Computed values

WMo3Se8 [P-6m2, hexagonal], +1% uniaxial strain along [1-100], other dimensions held
functional: PBE+D3(BJ)
computed band gap Eg: 0.74 eV

Ba2SnTiO6 [Fm-3m, cubic], at 3 GPa
functional: DFT (PBE)
computed band gap Eg: 3.12 eV

CaMg2PBi [P3m1, trigonal], +1.2% biaxial strain in the (11-20) plane
functional: GW (G0W0 from LDA)
computed band gap Eg: 0.89 eV

Mg3Bi [Pm-3m, cubic], on the lattice of Mg3Sb
functional: DFT-LDA
computed band gap Eg: 0.00 eV

NaSbO2 [P4mm, tetragonal], +2% biaxial strain in the (110) plane, other dimensions held
functional: GW (G0W0 from LDA)
computed band gap Eg: 2.06 eV

Ge2Sn [P-3m1]
functional: optB86b-vdW
computed band gap Eg: 0.00 eV

WMoN2 [Pmm2], +2% uniaxial strain along [100]
functional: DFT (PBEsol)
computed band gap Eg: 0.00 eV

AgCuPdSn [R3m, rhombohedral]
functional: DFT (PBEsol)
computed band gap Eg: 0.00 eV

Ge5C3 [P-43m, cubic]
functional: B3LYP
computed band gap Eg: 0.54 eV

AuAgZn6 [R-3m, rhombohedral]
functional: PBEsol+D3(BJ)
computed band gap Eg: 0.00 eV

TiV3O8 [Cm], -3.6% biaxial strain in the (001) plane
functional: DFT (PBEsol)
computed band gap Eg: 0.00 eV

Mg2CdZnO4 [P3m1, trigonal], +1.2% biaxial strain in the (11-20) plane
functional: HSE06@PBE
computed band gap Eg: 2.08 eV